{"formula": "Zr5Se4", "sg": "I4/m", "xc": "PET-MAD-S 1.6 (machine-learned potential)", "shear modulus (Hill average) [GPa]": 41.60, "Young's modulus (Hill average) [GPa]": 105.3, "elastic constant C11 [GPa]": 122.0, "elastic constant C12 [GPa]": 54.79, "elastic constant C13 [GPa]": 45.58, "elastic constant C33 [GPa]": 138.0}
{"formula": "InNb2", "sg": "I4/mmm", "case": "V_In^0 defect, Nb-rich environment, 27 atoms per supercell", "xc": "PBEsol", "formation energy [eV]": 3.29}
{"formula": "Sn4Pb2TeSSe4", "sg": "Cmmm", "xc": "PET-MAD-S 1.6 (machine-learned potential)", "formation energy [eV per atom]": -0.45}
{"formula": "Tl3OAt", "sg": "P63/mmc", "case": "(11-20) surface, 10.8 Å film", "xc": "r2SCAN+D4", "electron affinity [eV]": 3.16}
{"formula": "MoNi2Cu", "sg": "P4/mmm", "case": "(110) surface, 5.5 Å film", "xc": "PBEsol", "work function [eV]": 4.70}
{"formula": "(100) SnCoRh2 surface", "sg": "I4/mmm", "case": "4.0 Å thin film", "xc": "PBEsol+SOC", "work function [eV]": 4.73}
{"formula": "Cd2SSe", "sg": "Cm", "case": "V_Cd^0 defect (site 3 of 4), 32-site supercell", "xc": "r2SCAN", "mean outward shift of the defect site's first shell of neighbours [Å]": -0.121, "largest shift of a host atom [Å]": 0.280}
{"formula": "Li3NaPo4Se4S4", "sg": "C222", "xc": "HSE06", "remark": "doubtful: it includes the strain energy of another functional's geometry", "formation energy [eV per atom]": -0.49}
{"formula": "Pt4SSe4Te3", "sg": "Pm", "case": "2D sheet, 1 ML", "xc": "HISS", "calculated band gap [eV]": 1.01}
{"formula": "(110) AlAg2Y surface", "sg": "Fm-3m", "case": "9.5 Å thin film", "xc": "r2SCAN+rVV10", "density of states within about 0.2 eV of the Fermi level [states/eV per atom]": 0.516}
{"formula": "ZrMgSi2O7", "sg": "C2", "case": "V_Si^0 defect, 33-site supercell", "xc": "PBE0", "remark": "doubtful", "calculated widest gap near the Fermi level [eV]": 3.270}
{"formula": "Ti2HfGeO8", "sg": "Pmm2", "xc": "r2SCAN", "lattice constant a [Å]": 3.792, "lattice constant b [Å]": 3.799, "lattice constant c [Å]": 9.866}
{"formula": "RhFeSe2", "sg": "P-4m2", "case": "Te_Se defect, Te doping level: 25%", "xc": "r2SCAN+D3(BJ)", "density of states within about 0.4 eV of the Fermi level [states/eV per atom]": 0.537}
{"formula": "ScZr2InN", "sg": "P4/mmm", "case": "neutral Zr vacancy, 30-atom cell, from the pure elements", "xc": "OFR2", "remark": "doubtful: it includes the strain energy of another functional's geometry", "formation energy [eV]": 1.44}
{"formula": "(100) CdRb2F2Cl2 surface", "sg": "I4/mmm", "case": "4.6 Å thin film", "xc": "HISS", "electron affinity [eV]": 1.68}
{"formula": "PdCs2Te2", "sg": "Pbam", "xc": "PBEsol", "static dielectric constant": 11.4}
{"formula": "(100) CoFeCaC2 surface", "sg": "I-4m2", "case": "10.2 Å thin film", "xc": "optPBE-vdW", "density of states within about 0.2 eV of the Fermi level [states/eV per atom]": 0.502}
{"formula": "SnPb4S3Se2", "sg": "Imm2", "xc": "HISS+SOC", "calculated smallest direct gap [eV]": 0.230}
{"formula": "Zr2IrNi3Si4", "sg": "P-4m2", "case": "neutral H interstitial, 40-atom cell, from the pure elements", "xc": "HSE06", "remark": "doubtful: it includes the strain energy of another functional's geometry", "formation energy [eV]": 0.77}
{"formula": "Sn3PdInNi6Sb", "sg": "Pmm2", "xc": "PBEsol+DMFT", "largest lasting moment of a d shell in the paramagnet [μB]": 0.094, "largest instantaneous moment of a d shell [μB]": 0.979, "mass enhancement of the quasiparticles": 1.331}
{"formula": "CrLiBr4", "sg": "P2/m", "case": "2D sheet, 1 ML", "xc": "TASK", "ionization potential [eV]": 6.77}
{"formula": "RuAg2Br6", "sg": "R-3", "case": "2D sheet, layer count 2", "xc": "rVV10", "work function [eV]": 6.20}
{"formula": "Hf3Zr2C3N2", "sg": "Cm", "case": "H substituting for C (site 1 of 3), 1 in 9", "xc": "PBEsol", "density of states within about 0.4 eV of the Fermi level [states/eV per atom]": 0.228}
{"formula": "tetragonal FeSi2", "xc": "PBEsol+DMFT", "largest lasting moment of a d shell in the paramagnet [μB]": 0.176, "largest instantaneous moment of a d shell [μB]": 1.573}